Computed values

Calculations on CaBe<sub>2</sub>P<sub>2</sub> (calcium beryllium phosphide) (space group P-3m1) with r²SCAN yield a heavier-carrier mean m* of 0.45 m_0.